{"formula": "Ag2InCl3", "sg": "Immm", "xc": "DFT (r2SCAN)", "lattice parameter a [Å]": 3.971, "lattice parameter b [Å]": 5.495, "c-axis length [Å]": 14.03, "mass per unit volume [g/cm^3]": 4.739, "mean nearest-neighbour distance [Å]": 2.734, "average bond length from Ag to its 5 closest atoms [Å]": 2.689}
{"formula": "Ta4Ti3", "sg": "P6/mmm", "xc": "DFT (r2SCAN)", "cell volume per atom [Å³ per atom]": 17.7}
{"formula": "chromatite (calcium chromate)", "case": "under 2.5 GPa", "xc": "DFT-PBEsol", "elastic stiffness coefficient c33 [GPa]": 206.3, "elastic stiffness coefficient c44 [GPa]": 33.57, "Poisson's ratio (Voigt–Reuss–Hill average)": 0.355, "longitudinal sound speed in the polycrystalline material [km/s]": 6.327, "isotropic aggregate VS [km/s]": 2.997, "Debye temperature derived from elastic moduli [K]": 425.4}
{"formula": "NbCd2Ag", "sg": "P4/mmm", "xc": "DFT (LDA)", "cell volume per atom [Å³ per atom]": 17.6}
{"formula": "TiSnS2Te2", "sg": "P3m1", "case": "on the lattice of ZrSnS2Te2", "xc": "rVV10", "remark": "without LO-TO splitting", "ω_max(Γ) [1/cm]": 280}
{"formula": "TiCuGeSi", "sg": "P4/nmm", "xc": "DFT (r2SCAN)", "mass per unit volume [g/cm^3]": 6.162, "mean nearest-neighbour distance [Å]": 2.507, "lattice parameter a [Å]": 3.641, "c-axis length [Å]": 8.625, "average distance from the Ti site to its 12 nearest neighbors [Å]": 2.772}
{"formula": "Ti4Ta4SiGe3", "sg": "Amm2", "case": "ε_biax = -1.2% in the (100) plane", "xc": "DFT (r2SCAN)", "lowest ω_opt(Γ) (< 0 if imaginary) [1/cm]": -46.13}
{"formula": "Y3PdAg2", "sg": "P-3m1", "xc": "PET-OMAD-S (machine-learned potential)", "bulk modulus K [GPa]": 78}